Computed values

Crystal; Symmetry; System; Functional; Remark; Result
gas-phase addition reaction of WO2Cl2 with H2S giving WO(OH)(SH)Cl2; -; -; r²SCAN-D4//ωB97X-D3(BJ); not checked against measurements; activation enthalpy ΔH‡ at 298 K for the singlet pathway from isolated reactants 48.8 kJ mol⁻¹
Sr/Hf co-substituted wurtzite AlN with cation-site fractions of 12.5% Sr and 12.5% Hf; -; stress-free, one quasi-random Al36Sr6Hf6N48 cell; r²SCAN+rVV10; this method missed its lab check; "ε_∞,⊥ 4.93; high-frequency relative permittivity ε_∞ along c 5.09"
monoclinic zirconia; -; strontium dopant on a zirconium site next to a missing oxygen atom, in its lowest form at each charge; DD-r²SCAN; "the supercell may bias an open shell's anisotropy; not checked against measurements"; "biaxial strain coefficient of the formation energy ((001) plane, tensile strain positive) in charge state -1, Fermi energy at the valence-band maximum -183 meV/%; strain derivative of the defect formation energy under uniaxial tension along [100], charge state -1, Fermi level at the VBM -70 meV/%"
hydroxyl-terminated wurtzite ZnO(0001) with bridging OH at a surface density of 5.6 nm⁻²; -; "Cl atom (in AlCl2; bonded to Al, and to Zn of the surface) of reacted AlCl3 (split into AlCl2 (on O and Zn) and Cl (on Zn)), coverage 0.92 per nm²"; PBEsol ΔSCF on r²SCAN+rVV10 geometries; "its lab check passed, but had no case like this; the slab has an unscreened polarization field; the slab's own field lowers the top's lines by roughly 0.2 eV against the substrate's; other products may be lower"; Cl 2p3/2 core ionization energy (relative to the vacuum level of the surface with no adsorbate, calibrated using one experimental peak) 202.78 eV
α-alumina; -; carbon dopant on an aluminum site next to a lanthanum dopant on an aluminum site, charge 0, C1 symmetry, local vibrational mode: the 3rd highest of 3, mainly a stretch of O-C; r2SCAN meta-GGA; its lab check passed, but had no case like this; "harm. freq. 951 1/cm; harmonic frequency with ¹³C substituted for ¹²C at the defect C atom 942 1/cm; harmonic frequency ω with an O atom 1.44 Å away from the defect's C labeled as ¹⁸O instead of ¹⁶O 933 1/cm"
shorted thin-film capacitor of wurtzite-structured AlN(0001) with Ti-terminated TiN(111) as top and bottom electrodes; -; 8 cation planes thick, rock-salt TiN strained to fit the film, abrupt single-domain model, with 1 N added for each outermost cation at its top interface, polarized toward the top interface; r²SCAN+rVV10; not checked against measurements; "P_z(mid-film structure) − P_z(layered hexagonal) at zero field 137.7 μC cm⁻²; mid-film electric displacement 139.8 μC cm⁻²; out-of-plane strain at the film center relative to bulk with the same in-plane lattice parameters 0.3 %; average out-of-plane polar cation–anion displacement in the bulk 0.59 Å"
reaction Si(SiH3)F2-SiH3 + F⁻ (Si-Si cleavage, aqueous, Si cluster model); -; 2 further explicit waters, etchant at 1 mol/L, an alternative to the lowest path found, associative path; ωB97M-V/SMD//B3LYP-D4; "this method missed its lab check; rough, as a constrained structure stands in for a saddle"; ΔG‡(25 °C, largest rise from reactants or any earlier minimum) 60.8 kJ mol⁻¹
(101)-oriented alpha-cristobalite SiO2 with a silanol number of 4.9 OH/nm2 (all single silanols); -; reaction O-H* + SiMe(OMe)3 + H2O → O-SiMe(OMe)2* + MeOH + H2O (first ligand exchange), 1.63 nm² cell; r²SCAN+rVV10; this method missed its lab check on barriers; "E_a (from the adsorbed state) 1.25 eV; transition-state energy relative to the separated reactants -0.61 eV; reverse barrier height measured from the adsorbed product state 1.20 eV; overall barrier height including desorption, max(E_j − E_i) over all states i and later states j 1.31 eV"
amorphous GaZnO_x (Ga/Zn = 1/1); -; Zn atom (bonded to 4 O at 1.94 to 1.99 Å), defect-free, quenched sample 7; r²SCAN with semicore states; "such values missed their lab check; a learned potential made the glass; the sign means little, as η is near 1"; QCC C_Q for Zn-67 -6.6 MHz
P42/nmc-phase ZrO2 whose cation sites are 6.25% Sc and whose anion sites are 3.12% H; -; stress-free, one quasi-random Zr30Sc2O62H2 cell; r2SCAN meta-GGA; not checked against measurements; "minimum pseudocubic lattice parameter 5.087 Å; length of the middle pseudocubic axis 5.087 Å; long-axis lattice parameter of the pseudocubic cell 5.214 Å"
gaseous SiH(OMe)2; -; name: hydridodimethoxosilicon; binary-encounter-Bethe (BEB) theory on G0W0 levels//ωB97X-D3(BJ); not checked against measurements; electron kinetic energy at the ionisation cross-section peak (E_peak) 78 eV
hydroxylated anatase TiO2(001) at a terminal OH coverage of 4.7 nm⁻²; -; "C atom (in C4H13N2OTi; bonded to 3 H and N; one of 4 alike) of the adsorbed product of the step O-Ti(NMe2)3* + OH → O-Ti(NMe2)2(OH)* + NMe2 (earlier: Ti(NMe2)4 binds at O-H and loses NMe2 as HNMe2), coverage 0.78 per nm²"; r²SCAN ΔSCF on r²SCAN+rVV10 geometries; "not checked against measurements; the real surface's full reconstruction is left out; the product may have lower forms"; "shift of the C 1s binding energy relative to C bonded to 3 H and N in gaseous Ti(NMe2)4, mean over 8 alike atoms -0.33 eV; initial-state part of the C 1s shift (relative to C bonded to 3 H and N in gaseous Ti(NMe2)4, a mean over 8 such atoms) 0.57 eV; final-state (screening) part of the C 1s shift (relative to C bonded to 3 H and N in gaseous Ti(NMe2)4, a mean over 8 such atoms) -0.90 eV"
Ta2C (tantalum hemicarbide); P-3m1, trigonal; interstitial chlorine atom, most stable site, Cl taken from HCl with release of H2; RPBE on rescaled r²SCAN geometries; "not checked against measurements; the lowest interstitial has a host atom off its site, which may take a high barrier to reach; in the undisturbed crystal it would dissolve less, bind to vacancies more strongly and perhaps move faster"; "heat of solution without zero-point correction 5.73 eV; solution energy E_sol with r²SCAN ZPE 5.75 eV"
SiC (silicon carbide); P63mc, hexagonal; Si-site Cu at an a-type TED, 4H polytype, Burgers vector 1/3⟨11-20⟩, line along [0001], glide plane (1-100), lowest core structure found, one defect per 10.1 Å of line; r2SCAN meta-GGA; not checked against measurements; "charge transition level ε(0/-1) at the dislocation core, relative to the bulk VBM 0.88 eV; (+1/0) transition level above the bulk valence band maximum for the defect in bulk material 0.01 eV; (0/-1) transition level above the bulk valence band maximum for the defect in bulk material 0.99 eV; (-1/-2) transition level above the bulk valence band maximum for the defect in bulk material 1.63 eV; (-2/-3) transition level above the bulk valence band maximum for the defect in bulk material 2.32 eV"
F at the grain boundary of a Σ3 (112)[1-10] symmetric tilt bicrystal of fcc Cu; -; substituting for Cu, 1.6 solute atoms per nm²; r2SCAN meta-GGA; -; "d_min(F-Cu) 2.15 Å; Bader partial charge on the F solute -0.77 e; GB expansion along the plane normal, referenced to the clean GB 0.07 Å"
CuInP2S6-type monolayer of CuGaP2S6 at the transition state of uniform polarization reversal; -; the polar form is taken with its dipole pointing up, in an applied vertical field D/ε0, positive upward, atoms held fixed; DFT-LDA; not checked against measurements; energy relative to its polar form at 2 V/nm 180.17 meV per 10-atom cell